r2SCAN+rVV10 gives the dysprosium thulium sulfide Dy3TmS6 in R-3 an E(VB) − E(VB−1) of 0.00 eV.

r2SCAN+rVV10 gives the sodium dysprosium actinium telluride Na3Dy2AcTe6 in C2/m an E(VB) − E(VB−1) of 0.00 eV.

r2SCAN+rVV10 gives C20H39N5O7 in P1 an E(VB) − E(VB−1) of 0.07 eV.

r2SCAN predicts that potassium hydrogen disilicate in C2/m has an E(VB) − E(VB−1) of 0.00 eV.